* Ti₂PtSi₂ [C2/m, #12]: r2SCAN meta-GGA perceptual lightness L* 76, color coordinate a* 1, CIELAB b* 3, C*ab 3
* Ti4Ta4Mo3 [C2/m]: r2SCAN meta-GGA perceptual lightness L* 79, color coordinate a* 1, CIELAB b* 3, C*ab 3
* titanium diphosphide [P4/nmm, #129]: r2SCAN meta-GGA perceptual lightness L* 80, color coordinate a* -2, CIELAB b* -1, C*ab 2
* Sn₄SbTe₃ [I4/mmm, #139]: r2SCAN+rVV10 perceptual lightness L* 88, color coordinate a* 2, CIELAB b* -1, C*ab 3
* LaMg₉Rh₃ [C2/m, #12]: r2SCAN meta-GGA perceptual lightness L* 81, color coordinate a* 2, CIELAB b* 1, C*ab 2
* Sc₂MnCo₃ [P6₃/mmc, #194]: r2SCAN meta-GGA perceptual lightness L* 80, color coordinate a* -1, CIELAB b* 2, C*ab 2
* Ba₂Pd₄Si₃ [Cmce, #64]: r2SCAN meta-GGA perceptual lightness L* 76, color coordinate a* 0.00, CIELAB b* 6, C*ab 6
* Mg₁₅Al [P6̄m2, #187]: r2SCAN meta-GGA perceptual lightness L* 96, color coordinate a* 0.00, CIELAB b* 0.00, C*ab 0.00
* La6PTe3S2 [C2/m]: r2SCAN+rVV10 perceptual lightness L* 46, color coordinate a* -1, CIELAB b* -12, C*ab 12
* Sc3NbRh4 [P4/mmm]: r2SCAN meta-GGA perceptual lightness L* 76, color coordinate a* 4, CIELAB b* 14, C*ab 15
* Ca₅Rh₁₂Ga₇ [R3̄m, #166]: r2SCAN meta-GGA perceptual lightness L* 84, color coordinate a* -5, CIELAB b* 5, C*ab 7
* Ni₄RhZn₅ [P4/mmm, #123]: r2SCAN meta-GGA perceptual lightness L* 80, color coordinate a* 0.00, CIELAB b* 10, C*ab 10
* Sr2Ag4Sn3Ge [P-4m2]: r2SCAN meta-GGA perceptual lightness L* 75, color coordinate a* 14, CIELAB b* 14, C*ab 20
* ZnGa₅Al₄ [C2/m, #12]: r2SCAN meta-GGA perceptual lightness L* 93, color coordinate a* 0.00, CIELAB b* -2, C*ab 2
* Pt₃AgZn₄ [Pmmm, #47]: r2SCAN meta-GGA perceptual lightness L* 82, color coordinate a* 1, CIELAB b* 9, C*ab 9
* SrAu₂Ge [Cmcm, #63]: r2SCAN meta-GGA perceptual lightness L* 76, color coordinate a* -2, CIELAB b* -6, C*ab 6
* Ca₂Zn₂Sn [Immm, #71]: r2SCAN meta-GGA perceptual lightness L* 83, color coordinate a* -2, CIELAB b* 6, C*ab 6
* Hf3Ni7As4 [C2/m]: r2SCAN meta-GGA perceptual lightness L* 75, color coordinate a* 2, CIELAB b* 2, C*ab 3
* Ti₂MnIr₂AuAl₂ [P4̄m2, #115]: r2SCAN meta-GGA perceptual lightness L* 78, color coordinate a* -2, CIELAB b* -1, C*ab 2
* Ca₃Ag₂Al [P4/mmm, #123]: r2SCAN meta-GGA perceptual lightness L* 79, color coordinate a* 1, CIELAB b* 8, C*ab 8
* ZrPtZn2 [F-43m]: r2SCAN meta-GGA perceptual lightness L* 75, color coordinate a* 6, CIELAB b* 1, C*ab 6
* Ti₂NbGe₂ [P4/mbm, #127]: r2SCAN meta-GGA perceptual lightness L* 76, color coordinate a* 1, CIELAB b* 2, C*ab 2
* La₂Ni₃PtAs₄ [P4̄m2, #115]: r2SCAN meta-GGA perceptual lightness L* 73, color coordinate a* 0.00, CIELAB b* 2, C*ab 2
* Ag₂CrO₂ [P3̄m1, #164]: r2SCAN+U perceptual lightness L* 56, color coordinate a* 17, CIELAB b* 14, C*ab 21
* CaMn₂Si₂C [P4/mmm, #123]: r2SCAN meta-GGA perceptual lightness L* 77, color coordinate a* 2, CIELAB b* 6, C*ab 6
* Pt₂ZrGa [Fm3̄m, #225]: r2SCAN meta-GGA perceptual lightness L* 69, color coordinate a* 1, CIELAB b* 5, C*ab 6
* MoPd₃Pt₃ [P6₃/m, #176]: r2SCAN meta-GGA perceptual lightness L* 86, color coordinate a* 1, CIELAB b* 3, C*ab 3
* Mg₈Zn₂Sn [C2/m, #12]: r2SCAN meta-GGA perceptual lightness L* 91, color coordinate a* -1, CIELAB b* -1, C*ab 2
* Li2AgSn [F-43m]: r2SCAN meta-GGA perceptual lightness L* 64, color coordinate a* 58, CIELAB b* 11, C*ab 59
* Pt2Cu2Au [Cmmm]: r2SCAN meta-GGA perceptual lightness L* 85, color coordinate a* 0.00, CIELAB b* 5, C*ab 5
* Zr₂RuAl₃ [P6₃/mmc, #194]: r2SCAN meta-GGA perceptual lightness L* 78, color coordinate a* 1, CIELAB b* 3, C*ab 3
* AuZn₅Ga₂ [Cm, #8]: r2SCAN meta-GGA perceptual lightness L* 87, color coordinate a* -1, CIELAB b* -2, C*ab 2